crystal  symmetry  theory  magnetization M [μ_B/atom]
magnesium mercury tin arsenide MgHgSn2As4  #82  r2SCAN+rVV10  0.00
PbGe2I6  #162  HSE06+D3  0.00
kanonaite (MnAlSiO5)  -  r2SCAN+U  0.00
rubidium yttrium sulfide RbY3S4  #166  r2SCAN  0.00
lutetium tungsten oxide LuWO4  #13  r2SCAN+U+rVV10  0.00
scandium aluminum oxide Sc3AlO6  #148  r2SCAN0  0.00
Sc4Mg3Cu  P4/mmm  vdW-DF-cx  0.00
orthorhombic Pt3Si  -  r2SCAN  0.00
lanthanum nickel silicide La2NiSi  #38  r2SCAN+rVV10  0.00
Cu2Zn3(AsO4)4  #1  r2SCAN+U  0.00
orthorhombic dicalcium silicide  -  HSE06  0.00
SbIO5  C2/c  HSE06  0.00